DFT results

ZrPt2Se6 (space group C2/m, #12) (biaxially strained by +1.2% in the (001) plane) was studied in HSE06+D3, where its lattice constant a equals 14.22 Å, its lattice constant b equals 3.765 Å, its lattice constant c equals 8.081 Å, its density equals 7.623 g/cm³, its mean distance to the nearest neighbour equals 2.525 Å and its shortest distance from Pt to its first shell of neighbours equals 2.464 Å.